Within PBEsol+D3, C12H16CdN2Se8 [C2/m, no. 12] is found to have a hole mass (harmonic mean over directions) of 1.738 m_e. Within r2SCAN+rVV10, C6H8N2O2 [P21/c, no. 14] is found to have a hole mass (harmonic mean over directions) of 2.641 m_e. C4H6N4O3S2 [P-1] was studied in HSE06+D3(BJ) (remark: doubtful), where its hole mass (harmonic mean over directions) equals 6.925 m_e. Within rev-vdW-DF2, AuCl3 [P21/c] (+2% biaxial strain in the (001) plane) (remark: doubtful) is found to have a hole mass (harmonic mean over directions) of 2.379 m_e. Bi4Ir4TeS3 [R3, no. 146] was studied in LDA, where its hole mass (harmonic mean over directions) equals 0.333 m_e. B5P3As2 [C2, no. 5] was studied in r²SCAN, where its hole mass (harmonic mean over directions) equals 0.254 m_e. Within TASK, GeIBr [C2/m, no. 12] (remark: doubtful) is found to have a hole mass (harmonic mean over directions) of 1.622 m_e. Within SCAN, Mn2GaLiO6 [R3, no. 146] (ferromagnetic configuration) is found to have a hole mass (harmonic mean over directions) of 3.524 m_e and a largest spin moment on one atom of 2.760 μB. Within TASK, TlK2CsCl4 [P2/m, no. 10] (biaxially strained by +1.5% in the (010) plane) (remark: doubtful) is found to have a hole mass (harmonic mean over directions) of 2.523 m_e. RbAsS3 [Immm, no. 71] was studied in r²SCAN (remark: doubtful), where its hole mass (harmonic mean over directions) equals 1.095 m_e. C2H12Ga2N2 [P21/c, no. 14] (P = 2 GPa) was studied in r2SCAN+D3(BJ) (remark: doubtful), where its hole mass (harmonic mean over directions) equals 2.128 m_e. Within SCAN, MgCdO2 [I-42d, no. 122] is found to have a hole mass (harmonic mean over directions) of 0.993 m_e. Within r2SCAN+D3(BJ), C4H4N2O3 [P-1, no. 2] (remark: doubtful) is found to have a hole mass (harmonic mean over directions) of 4.190 m_e. HgPbS2 [P21/m, no. 11] was studied in r2SCAN+rVV10, where its hole mass (harmonic mean over directions) equals 0.812 m_e. AlGa7Te3Se5 [P3m1, no. 156] (biaxially strained by -1.5% in the (0001) plane) was studied in rev-vdW-DF2, where its hole mass (harmonic mean over directions) equals 0.286 m_e, its energy relative to the unstrained cell equals 4.025 meV/atom and its mean in-plane stress, positive in tension equals -1.540 GPa. Sc3InAl2N6 [Amm2] was studied in r2SCAN-L (remark: doubtful), where its hole mass (harmonic mean over directions) equals 0.413 m_e. HgLi2GeS2Se2 [Fmm2, no. 42] (biaxially strained by -1% in the (001) plane) was studied in GLLB-SC (remark: doubtful), where its hole mass (harmonic mean over directions) equals 1.095 m_e. C8H22N2O20 [P-1, no. 2] (P = 1.5 GPa) was studied in r2SCAN+D3(BJ) (remark: doubtful: the cell's symmetry or starting geometry may have kept it from a lower structure), where its hole mass (harmonic mean over directions) equals 2.817 m_e. C2N2Te [Cmce, no. 64] was studied in rVV10, where its hole mass (harmonic mean over directions) equals 1.036 m_e. Within HSE06, Li2SiWO6 [R3] (remark: doubtful: two programs disagree under PBEsol) is found to have a hole mass (harmonic mean over directions) of 2.460 m_e. Within mBJ, Sn2Na2O5 [C2/m, no. 12] (remark: doubtful) is found to have a hole mass (harmonic mean over directions) of 4.687 m_e. Within AK13, BeNa2GeP2 [P3m1, no. 156] is found to have a hole mass (harmonic mean over directions) of 1.403 m_e and a median energy of the optical transitions of 5.265 eV. Tl3SeO4F [I4/mcm, no. 140] (uniaxial strain ε = -1.2% along [001]) was studied in PBEsol, where its hole mass (harmonic mean over directions) equals 0.855 m_e, its energy relative to the unstrained cell equals 0.285 meV/atom and its uniaxial stress, positive in tension equals -0.331 GPa. Be3Pb3S2Se4 [Cm, no. 8] (uniaxial strain ε = -1.5% along [010]) was studied in GLLB-SC, where its hole mass (harmonic mean over directions) equals 0.657 m_e.